Compound	Symmetry	Case	Method	Remark	Result
F6Rb2Sn	P-3, No. 147	neutral vacant Rb site, 27-atom cell	PBE+D3	-	cell spin magnetic moment 1 μ_B; largest atomic spin magnetic moment 0.067 μ_B
C2SiTi	P3m1, No. 156	neutral vacant C site (next to 3 Si and 1 Ti), under -1.5% of biaxial strain in the (0001) plane (on the ordered crystal's own axes), 32-atom cell	LDA	doubtful: the moment doesn't fit the electron count, so bands are partly filled on this k-mesh	cell spin magnetic moment 0.592 μ_B; largest atomic spin magnetic moment 0.137 μ_B
CdHgSSe	P3m1, No. 156	Sb substitutional on Se, 1 in 9	PBE+D3(BJ)	doubtful: the moment doesn't fit the electron count, so bands are partly filled on this k-mesh	cell spin magnetic moment 0.671 μ_B; largest atomic spin magnetic moment 0.131 μ_B
MgO8P2Si	Amm2, No. 38	neutral vacant P site (site 2 of 2), 24-atom cell	SCAN	-	cell spin magnetic moment 3 μ_B; largest atomic spin magnetic moment 0.720 μ_B
α-Al2O3	-	N substitutional on O, 1 in 24	LDA	-	cell spin magnetic moment 1 μ_B; largest atomic spin magnetic moment 0.540 μ_B
CuPt-ordered InAlP2	R3m	Pb substituting for In, 1 in 7	GGA-PBE	-	cell spin magnetic moment 0.926 μ_B; largest atomic spin magnetic moment 0.128 μ_B
Ge3N8Sn3	R-3m, No. 166	neutral vacant Sn site, 28-atom cell	GGA-PBEsol	doubtful	cell spin magnetic moment 3.999 μ_B
GeMg2O6Ti	R3, No. 146	neutral vacant Mg site (site 1 of 2), 40-atom cell	LDA	-	cell spin magnetic moment 2 μ_B; largest atomic spin magnetic moment 0.175 μ_B
I-AuBr	-	Cd substitutional on Au, 6.25% Cd	PBE+D3(BJ)	doubtful	cell spin magnetic moment 0.242 μ_B; largest atomic spin magnetic moment 0.046 μ_B
N8Sn3Zr3	R-3m, No. 166	neutral vacant Zr site (6-fold site), 28-atom cell	GGA-PBEsol	-	cell spin magnetic moment 3.981 μ_B; largest atomic spin magnetic moment 0.310 μ_B
wurtzite OZn	P63mc, No. 186	N substitutional on O, 25% N	PBE+D3	doubtful	cell spin magnetic moment 0.195 μ_B; largest atomic spin magnetic moment 0.055 μ_B
GeO8Si3	C2/m, No. 12	N substitutional on O (site 2 of 3), 12.5% N	GGA-PBE	-	cell spin magnetic moment 1 μ_B; largest atomic spin magnetic moment 0.582 μ_B
BaO6Ru2Sr	Amm2, No. 38	N substitutional on O (site 2 of 4), 1 in 18	GGA-PBE	doubtful	cell spin magnetic moment 2.608 μ_B
Cd2ZnS2Se	P3m1	Au substituting for Zn, 1 in 4	HSE03	doubtful	cell spin magnetic moment 0.000 μ_B; largest atomic spin magnetic moment 0.000 μ_B
Al2AsSb	P-4m2, No. 115	neutral vacant As site, 32-atom cell	LDA	doubtful	cell spin magnetic moment 0.245 μ_B; largest atomic spin magnetic moment 0.029 μ_B
zinc-blende CdTe	F-43m, No. 216	neutral vacant Cd site, 32-atom cell	WC	doubtful: the moment doesn't fit the electron count, so bands are partly filled on this k-mesh	cell spin magnetic moment 0.841 μ_B; largest atomic spin magnetic moment 0.090 μ_B
Mo4S4Se3Te	P3m1, No. 156	In substitutional on Mo (site 1 of 4), 1 in 12	PBE+D3(BJ)	doubtful	cell spin magnetic moment 0.238 μ_B; largest atomic spin magnetic moment 0.037 μ_B
ClRb	R-3m, No. 166	S substitutional on Cl, under +1% of biaxial strain in the (111) plane, 1 in 16	GGA-PBE	-	cell spin magnetic moment 1 μ_B
Mo4S3Se3Te2	P3m1, No. 156	Sb substitutional on Mo (site 2 of 4), 8.33% Sb	rev-vdW-DF2	doubtful	cell spin magnetic moment 0.114 μ_B; largest atomic spin magnetic moment 0.040 μ_B
MoS2Te2W	P-6m2, No. 187	Re substitutional on Mo, under -1.6% of biaxial strain in the (0001) plane (on the ordered crystal's own axes), 1 in 4	PBE+rVV10L+U	doubtful	cell spin magnetic moment 0.252 μ_B; largest atomic spin magnetic moment 0.132 μ_B
sulvanite Cu3NbS4	P-43m, No. 215	neutral Cu antisite on the Nb site, 32-atom cell	GGA-PBE	-	cell spin magnetic moment 2 μ_B; largest atomic spin magnetic moment 0.256 μ_B
Mo2SSe3	P3m1	Sb substituting for Se (site 2 of 3), 1 in 12	SCAN	doubtful	cell spin magnetic moment 0.365 μ_B; largest atomic spin magnetic moment 0.058 μ_B
H6Mg2Os	Fm-3m, No. 225	Na substitutional on Mg, 1 in 16	GGA-PBEsol	-	cell spin magnetic moment 1 μ_B; largest atomic spin magnetic moment 0.170 μ_B
rhodochrosite (CMnO3)	-	neutral O self-interstitial, 40-atom cell	r²SCAN	-	cell spin magnetic moment 0.000 μ_B; largest atomic spin magnetic moment 4.241 μ_B
cubic Co3O4	-	neutral vacant Co site (6-fold site), 28-atom cell	GGA-PBEsol	doubtful	cell spin magnetic moment 0.002 μ_B; largest atomic spin magnetic moment 2.091 μ_B
FLi	I4/mmm, No. 139	Cd substitutional on Li, under +0.5% of biaxial strain in the (001) plane, 1 in 16	GGA-PBE	-	cell spin magnetic moment 1 μ_B; largest atomic spin magnetic moment 0.172 μ_B
beta-GaSe	P63/mmc	Bi substituting for Se, 6.25% Bi	PBE+D3(BJ)	doubtful	cell spin magnetic moment 0.422 μ_B; largest atomic spin magnetic moment 0.071 μ_B
Cs4PdPtC4	P-3m1	Ba substituting for Cs (15-fold site), 25% Ba	GGA-PBEsol	doubtful	cell spin magnetic moment 0.206 μ_B; largest atomic spin magnetic moment 0.011 μ_B
buetschliite (C2CaK2O6)	-	Al substitutional on C, 12.5% Al	rSCAN	doubtful: the moment doesn't fit the electron count, so bands are partly filled on this k-mesh	cell spin magnetic moment 0.877 μ_B; largest atomic spin magnetic moment 0.148 μ_B
Sc3InN4	I4/mmm	C substituting for N (next to 2 In and 4 Sc), 12.5% C	GGA-PBEsol	doubtful	cell spin magnetic moment 0.154 μ_B; largest atomic spin magnetic moment 0.036 μ_B
Cs3La3Si2I4	Cc	neutral Si vacancy (site 1 of 2), 24-atom cell	HSE06@PBE	-	cell spin magnetic moment 2 μ_B; largest atomic spin magnetic moment 0.141 μ_B
Cs2CuF6	Fm-3m	O substituting for F, 16.7% O	GGA-PBE	-	cell spin magnetic moment 0.776 μ_B; largest atomic spin magnetic moment 0.442 μ_B